Simulation summary

We ran vdW-DF-C09 on GeSi3C3Sn [Cm] and found that its DOS within ~0.4 eV of EF is 0.116 states/eV per atom.

When a sheet of NbS2 is calculated with PBEsol, the DOS within ~0.4 eV of EF is 0.503 states/eV per atom.

When AlSb [Cmcm] is calculated with LDA, the DOS within ~0.4 eV of EF is 0.378 states/eV per atom.

We ran PBEsol on a Pt_Fe^{0} center (site 2 of 2) in Fe2Pt3Ni3 [Pmm2, no. 25] (32 atoms/cell) and found that its DOS within ~0.4 eV of EF is 0.947 states/eV per atom, its spin polarization near the Fermi level is -42.92 %, its total spin moment per cell is 34.1 Bohr magnetons and its highest spin moment of any atom is 3.043 Bohr magnetons.

When HfTiZrNbO8 [P2] is calculated with LDA, the DOS within ~0.4 eV of EF is 0.336 states/eV per atom, the spin polarization near the Fermi level is 28.11 %, the highest spin moment of any atom is 0.261 Bohr magnetons and the energy of mixing ΔE_mix (reference states: Hf2ZrNbO8 and Ti2ZrNbO8, both in space group C222) is 2.394 meV atom⁻¹.

When a S_As center in SrCu2As2 [P-3m1, no. 164] (doped with 25% sulfur) is calculated with SCAN, the DOS within ~0.4 eV of EF is 0.502 states/eV per atom.

We ran PBEsol on a V_Zr^{0} center in ZrTi3N4 [Pm-3m, no. 221] (32 atoms/cell) and found that its DOS within ~0.4 eV of EF is 0.397 states/eV per atom.

When C15 CaAl2 [Fd-3m] is calculated with r²SCAN, the DOS within ~0.4 eV of EF is 0.440 states/eV per atom.